Simulation summary

When a (110)-oriented Fe3Ni surface (P4/mmm) (slab: large) is calculated with RPBE, the H adsorption energy (RPBE) is -0.49 eV, the N adsorption energy (RPBE) is -0.60 eV and the RPBE adsorption energy difference E_ads(H) − E_ads(N) is 0.10 eV.
When a (110)-oriented FeCoSi2 surface (Fm-3m) is calculated with RPBE, the H adsorption energy (RPBE) is 0.04 eV.